Calculated properties

| crystal | space group | theory | result |
|---|---|---|---|
| Ti3MoGe2 | P-3m1 | PET-OMat-S (machine-learned potential) | B_0 154 GPa |
| orthorhombic TiVTa₂O₈ | Imm2, No. 44 | BEEF-vdW | ΔH_f -2.79 eV atom⁻¹ |